GaPt4Ca2Si3 (space group #115), neutral Si vacancy (4-fold site), 40-atom simulation cell, with respect to the elemental phases by N12 (remark: doubtful: it includes the strain energy of another functional's geometry) -> E_form 1.65 eV
Zr4RhGa (space group I422), (100) surface, 9.9 Å film by r²SCAN -> surface energy σ 1.96 J m⁻²
AgTlK2H4 (space group #44) by r²SCAN -> volume per atom 18.3 Å³ per atom
lithium yttrium double tungstate (space group #13), Pb dopant on a Li site, 1 out of 4 by r²SCAN -> net spin magnetic moment per cell 1 Bohr magnetons, largest atomic spin magnetic moment 0.164 Bohr magnetons
IrGe4 (space group #15), neutral native Ir interstitial, calculated in a cell of 30 atoms by optB86b-vdW (remark: doubtful: the cells may differ in a second way, such as a distortion that only some of them made, so their differences needn't come from the stated change) -> electronic density of states near the Fermi level (within about 0.4 eV) 0.254 states/eV per atom
silicon(IV) oxide (space group #122), Pb dopant on a Si site, 1 out of 16 by SevenNet-0 (machine-learned potential) -> energy of substitution 7.46 eV
HgCd3Se4 (space group #6), P dopant on a Se site (site 3 of 4), dopant: P, 12.5% by r²SCAN -> computed largest E_g near the Fermi energy 0.697 eV, computed gap between the highest occupied and lowest unoccupied levels 0.000 eV
AlCrSe3 (space group #11), nanosheet, 1-layer by revTPSS -> largest atomic spin magnetic moment 3.020 Bohr magnetons
In2Cu17 (space group #166), Ge dopant on an In site, 1 out of 4 by GGA-PBEsol -> electronic density of states near the Fermi level (within about 0.4 eV) 0.347 states/eV per atom
CrRbCl3 (space group #2), neutral native Cl interstitial, calculated in a cell of 30 atoms by GGA-PBEsol (remark: not the ground state) -> net spin magnetic moment per cell 23 Bohr magnetons, largest atomic spin magnetic moment 3.442 Bohr magnetons
Ru5FeTi3Si3 (space group #44) by GGA-PBEsol -> bulk modulus B 263 GPa
kesterite-type CZGeS, Sc dopant on a Zn site, 1 out of 5 by GGA-PBEsol -> energy of substitution -1.30 eV
Mo3Nb (space group #123), neutral Nb vacancy, calculated in a cell of 32 atoms by HSE -> electronic density of states near the Fermi level (within about 0.4 eV) 0.539 states/eV per atom
Ta2Mn (space group I4/mmm), (001) surface, 4.8 Å film by r²SCAN -> magnetic moment per atom 0.27 μ_B/atom
RbKTlFeO4 (space group I-4) by HSE (remark: not the ground state) -> largest atomic spin magnetic moment 4.079 Bohr magnetons, E_mix (ref. K2TlFeO4 and Rb2TlFeO4, both I-4) 8.120 meV per atom
GaBaLiP2(100) surface (space group #12), 21.6 Å thin film by MS1 -> IP 3.34 eV
V7Mo2 (space group C2/m), (001) surface, 8.5 Å film by HSE (remark: doubtful: it includes the strain energy of another functional's geometry) -> surface energy σ 2.90 J m⁻²
MnCu3LiS4 (space group #215), neutral Li vacancy, calculated in a cell of 36 atoms by GGA-PBEsol -> electronic density of states near the Fermi level (within about 0.4 eV) 0.420 states/eV per atom, degree of spin polarisation around E_F 95.36 %, net spin magnetic moment per cell 11 Bohr magnetons, largest atomic spin magnetic moment 2.589 Bohr magnetons
Cu6Zn2Au3 (space group #12) by r²SCAN -> theoretical density 12.29 g/cm3, nearest-neighbor distance averaged over all atoms 2.639 Å, unit-cell parameter a 8.493 Å, b-axis lattice constant 3.727 Å, c lattice constant 9.749 Å, conventional unit cell angle β 105.1 deg
ZnRh2Ge(110) surface (space group #225), 10.6 Å thin film by HSE (remark: doubtful: it includes the strain energy of another functional's geometry) -> surface energy σ 1.25 J m⁻²
InSc2Y3N6 (space group #65) by SevenNet-0 (machine-learned potential) -> bulk modulus B 177 GPa
CuHg2BS4 (space group I-4), (100) surface, 13.6 Å film by HSE -> IP 6.23 eV
CaRuGa2 (space group Pnma), (100) surface, 7.3 Å film by r²SCAN -> WF 4.12 eV
CrAl12 (space group Im-3), (001) surface, 7.5 Å film by rMS-RPBEl -> electronic density of states near the Fermi level (within about 0.2 eV) 0.375 states/eV per atom, largest atomic spin magnetic moment 2.288 Bohr magnetons
Sr2Te3Se3 (space group Cm) by AM05 -> formation energy -1.02 eV atom⁻¹
cobalt phosphosulphide(010) surface (space group #31), 17.5 Å thin film by PET-OMat-S (machine-learned potential) -> surface energy σ 1.25 J m⁻²
scheelite-type SrMoO4 (space group I41/a), Co substituting for Mo, 12.5% Co by r²SCAN -> unit-cell parameter a 5.394 Å, c lattice constant 12.01 Å, volumetric strain based on volume per atom -0.445 %
BiMg2O4 (space group #141), neutral interstitial C atom, calculated in a cell of 28 atoms by GGA-PBEsol -> electronic density of states near the Fermi level (within about 0.4 eV) 0.001 states/eV per atom
Zn6Ru (space group #225) by GGA-PBEsol -> ν_H 0.301, polycrystalline longitudinal elastic wave velocity v_l 4.985 km/s, polycrystalline transverse sound velocity 2.661 km/s, Θ_D (elastic) 361.4 K
Hf5Pd3 (space group P4/mmm), Au substituting for Pd (site 1 of 2), 1 in 12 by GGA-PBEsol (remark: doubtful: the average over energy may be far from the value at the Fermi level itself, and can even change the other way) -> electronic density of states near the Fermi level (within about 0.4 eV) 0.783 states/eV per atom
Al5Cu4Rh(110) surface (space group #83), 9.3 Å thin film by HSE -> WF 4.15 eV
Pt4Se3S (space group Pm-3m) by BEEF-vdW -> bulk modulus B 119 GPa